DFT results

At the transition-state theory on optB88-vdW//r²SCAN+rVV10 level, MoO2Cl2 adsorbed on a full inhibitor layer of HCOOH (bound by HCOOH + OH* → CHO2* + H2O; 4.1 per nm²), less one molecule per cell, on amorphous SiO2 with 4.1×10¹⁴ OH/cm² (at a gas pressure of 10 Pa, in a 1.45 nm² simulation cell) (remark: not checked against measurements; one patch of a glass that a learned potential made; the slab has a lower form; with estimated vibrations) shows a lg θeq for molecular adsorption at 400 °C, with no reactions considered of -5.9.